{"compound": "CdZn2S2Se", "space_group": "P3m1", "system": "(11-20) surface, 7.9 Å film", "method": "PBEsol", "surface energy σ [J m⁻²]": 0.32}
{"compound": "NbWN2I2", "space_group": "Cm, No. 8", "system": "2D form, layer count 2", "method": "PBE+D3(BJ)", "mean nearest-neighbour (NN) spacing [Å]": 2.309, "thickness excluding van der Waals radii [Å]": 9.126, "mean interlayer distance [Å]": 5.995}